First-principles data

Formula	Space group	Case	Functional	Remark	Maximum atom-resolved spin moment [Bohr magnetons]
Cs2OsO2F4	C2/m	neutral F interstitial, 36-atom cell	GGA-PBEsol	doubtful: differences from other cells or methods may come from unequal k-meshes, smearings or other settings	0.170
orthorhombic chromium thiochloride (CrSCl)	Pmmn, No. 59	-	r²SCAN	-	3.043
CsFe2S3	C2/m	-	TASK	-	3.027
(001) triclinic CuCo$_{2}$As$_{2}$O$_{8}$ surface	P-1, No. 2	18.7 Å film	HSE	-	2.683
monoclinic Fe$_{2}$CoPd$_{8}$	C2/m, No. 12	-	GGA-PBEsol	-	3.137
hexagonal caesium nickel bromide (CsNiBr$_{3}$)	P6$_{3}$/mmc, No. 194	-	r²SCAN	-	1.549
trigonal YH$_{6}$Cu$_{3}$O$_{6}$Cl$_{3}$	P-3m1, No. 164	-	r2SCAN+D3(BJ)	not the ground state	0.712
monoclinic Sr$_{2}$HfSnO$_{6}$	P2$_{1}$/c, No. 14	$\mathrm{Nb_{Hf}}$, 1 in 4	r²SCAN	doubtful	0.542